1. AlB2-type TaB2, dilute Nb_Ta: r2SCAN (remark: with a chemical potential of -1.32 eV for the replaced atom) heat of solution ΔH_sol from the pure element -1.58 eV
2. Ga3Ni20B6 (Fm-3m, No. 225), dilute limit of Hf doping: r2SCAN (remark: it replaces Ga; with a chemical potential of -1.01 eV for the replaced atom) heat of solution ΔH_sol from the pure element -2.21 eV